DFT results

## SiPN3 [Cc]
r2SCAN meta-GGA results
electron Fröhlich coupling constant: 1.26
binding energy of the electron polaron: 151 meV
polaron effective mass m*_p (electron): 0.87 m_0
α_h: 2.33
polaron binding energy for holes: 275 meV
h⁺ polaron eff. mass: 3.7 m_0

## Ba2VOF6 [Cc]
r2SCAN+U and HSE06 results
largest thickness-shear coupling k²: 4.0 %
maximum e_31,f of a clamped film: 0.38 C/m²
(e_31,f²/ε)_max: 1.6 GPa

## TaNbMn2 [P4/mmm]
PBEsol+SOC results
energy below which phonons contribute half of the electrical resistivity at 77 K: 18 meV

## GeSe2 (germanium diselenide) [Fdd2]
r2SCAN+rVV10 and r2SCAN results
frequency of the most intense IR-active phonon: 250 1/cm
I_IR of the strongest band: 159 km/mol
total infrared intensity: 461 km/mol
highest LO frequency of the IR-active modes: 328 1/cm

## Ba2SnSb2 [Cmc21]
r2SCAN+rVV10 and r2SCAN results
remark: signs depend on the cell's orientation
piezoelectric matrix element d15 (strain-charge form): -15.8 pC/N
piezoelectric matrix element d24 (strain-charge form): -20.8 pC/N
piezoelectric matrix element d31 (strain-charge form): -5.2 pC/N
piezoelectric matrix element d32 (strain-charge form): -1.3 pC/N
piezoelectric matrix element d33 (strain-charge form): 7.5 pC/N

## BaMnSe2 [P21/c], calculated at 300 K
r2SCAN+rVV10 results
lattice contribution to the thermal conductivity parallel to a: 1.7 W/m·K
κ_L,b: 2.0 W/m·K
κ_lat (c axis): 1.6 W/m·K

## Zn3Sb4O6F6 [I-43m]
r2SCAN meta-GGA results
remark: has imaginary modes
frequency of the most unstable phonon mode: -41 1/cm
max. phonon frequency: 771 1/cm
frequency of the uppermost LO branch as q → 0: 771 1/cm

## Ta3S5 [P1], hole carriers
r2SCAN+SOC results
remark: The undoped crystal's own electrons and holes change the coefficient by 10 μV/K or more up to 10²⁰ per cm³ at 300 K, up to 10²⁰ at 600 K and up to 10²⁰ at 900 K, and the second set's often at heavier doping and lower temperature too. Those values hang on the overlap, and on giving electrons and holes the same relaxation time. r2SCAN can close a real gap. HSE06 gives these bands no gap
Seebeck coefficient S at T = 300 K and doping concentration 1e+18 cm⁻³: 6 uV/K
Seebeck coefficient S at T = 300 K and doping concentration 1e+19 cm⁻³: 14 uV/K
Seebeck coefficient S at T = 300 K and doping concentration 1e+20 cm⁻³: 61 uV/K
Seebeck coefficient S at T = 300 K and doping concentration 1e+21 cm⁻³: 32 uV/K